At the HSE06 on r2SCAN geometries level, Si_B-doped cubic BN (F-43m) at 3.12% B-site occupancy (2.7×10^21 cm^-3) (neutral dopants on a regular lattice, r2SCAN cell of the dopant-free crystal, SOC off) (remark: not checked against measurements) shows a ratio of doped to pristine band group velocity at the Fermi level, with supercell folding corrected for of 1.01, a Bloch spectral weight of the unfolded band at the Fermi level EF of 93 %, a fraction of the band's weight on silicon at the Fermi surface of 11 % and a band weight on replaced host atom (undoped, at FS) of 1.9 %.

At the TASK on r2SCAN geometries level, GaN (space group P63mc) doped with 1.2×10²¹ cm⁻³ Y (2.78% of the Ga sublattice) (neutral dopants on a regular lattice, r2SCAN cell of the dopant-free crystal, SOC off) (remark: not checked against measurements) shows a folding-corrected conduction band slope dE/dk relative to the undoped band's, at the energy one electron per dopant would fill up to of 1, a fraction of spectral weight remaining in the unfolded conduction band at the one-electron-per-dopant filling level of 96 %, a projection of the conduction band onto Y atoms at the Fermi energy for one electron per dopant atom of 0.9 % and a percentage contribution of the replaced atom to the undoped conduction band, at the level it would fill to if each dopant gave one electron of 1.0 %.

According to TASK on r2SCAN geometries, 3C-SiC (F-43m) with Pb on 6.25% of the C sites (3.0×10²¹ cm⁻³) (periodic array of neutral dopants, at the undoped r2SCAN lattice, no spin-orbit coupling) (remark: not checked against measurements; the doped cell is a semimetal) has a folding-corrected conduction band slope dE/dk relative to the undoped band's, at the energy one electron per dopant would fill up to of 1.03, a fraction of spectral weight remaining in the unfolded conduction band at the one-electron-per-dopant filling level of 68 %, a projection of the conduction band onto Pb atoms at the Fermi energy for one electron per dopant atom of 10 % and a percentage contribution of the replaced atom to the undoped conduction band, at the level it would fill to if each dopant gave one electron of 1.6 %.

At the LAK on r2SCAN geometries level, Sn-substituted GaSb (F-43m, 3.12% Sn occupancy on the Ga site, 5.5×10²⁰ cm⁻³) (ordered neutral dopants, r2SCAN+rVV10 lattice parameters of the pristine host, spin-orbit coupling neglected) (remark: not checked against measurements) shows a ratio of doped to pristine band group velocity at the Fermi level, with supercell folding corrected for of 0.98, a Bloch spectral weight of the unfolded band at the Fermi level EF of 89 %, a fraction of the band's weight on tin at the Fermi surface of 5.3 % and a band weight on replaced host atom (undoped, at FS) of 1.5 %.